Simulation summary

DFT-r2SCAN predicts that ScCo$_3$B [Pm-3m] has a bare plasma frequency ω$_{pl}$ of 2.05 eV, a r.m.s. Fermi speed of 2.43 ×10⁵ m/s, a ρ$_0$ × λ of 29.9 ×10⁻¹⁶ Ω m² and a spin polarisation of the current of -18 %.

DFT-r2SCAN gives Ni$_8$P$_2$S [C2/m] an average Bader volume per Ni atom of 10.3 Å^3, an average Bader volume per P atom of 12.0 Å^3 and an average Bader volume per S atom of 13.9 Å^3.

r2SCAN+rVV10 predicts that C$_8$H$_{13}$Br$_2$NO$_4$ [P2$_1$] has a C$_{44}$ of 7.0 GPa, a C$_{55}$ of 5.3 GPa, a C$_{66}$ of 6.1 GPa, a C$_{15}$ of -0.5 GPa, a C$_{25}$ of -1.1 GPa and a C$_{35}$ of 1.5 GPa.

r2SCAN+U predicts that Nb$_9$WO$_{25}$ [C2] has an electronic density of states at the Fermi level N(E$_F$) of 0.14 per eV per atom.

DFT-r2SCAN predicts that Na$_2$SrZrF$_8$ [I-4] has a nearest-neighbour bond length d(Zr–F) of 2.11 Å, a nearest-neighbour bond length d(Na–F) of 2.18 Å and a nearest-neighbour bond length d(Sr–F) of 2.44 Å.

DFT-r2SCAN gives CaMgNi$_2$In$_4$ [Amm2] a bare plasma frequency ω$_{pl}$ of 4.70 eV, a r.m.s. Fermi speed of 6.51 ×10⁵ m/s, a ρ$_0$ × λ of 15.3 ×10⁻¹⁶ Ω m², a lowest free-carrier plasma energy of 4.04 eV, a largest intraband plasma frequency of 5.21 eV and a ρλ product along the best axis of 12.6 ×10⁻¹⁶ Ω m².

DFT-r2SCAN gives LaPt2Zn3 [P6/mmm] a worst-axis resistivity scaling figure of merit ρ$_0$ × λ of 19.8 ×10⁻¹⁶ Ω m².

DFT-r2SCAN gives Lu$_5$Si$_3$ [P6$_3$/mcm] a bulk modulus B of 85 GPa.

r2SCAN+U predicts that Ni$_2$ScTaO$_6$ [R3] has an average Bader volume per Ni atom of 9.0 Å^3, an average Bader volume per Sc atom of 8.4 Å^3, an average Bader volume per Ta atom of 9.0 Å^3 and an average Bader volume per O atom of 12.2 Å^3.

DFT-HSE06 gives C$_{24}$H$_{26}$Br$_2$Si$_2$ [P-1] a theoretical E$_g$ of 2.9 eV.

DFT-r2SCAN gives Pd$_6$AuIn [P-6m2] a shear modulus of 34.8 GPa, a modulus of elasticity in tension of 97.7 GPa, a Poisson's coefficient ν of 0.40, a crystal density of 12.5 g/cm^3, a bulk modulus B of 168 GPa and a universal anisotropy index (5G_V/G$_R$ + K$_V$/K$_R$ − 6) of 0.86.

r2SCAN+rVV10 gives Cs$_3$NpS$_4$ [Cmmm] a magnetization M of 0.0 Bohr magnetons per atom.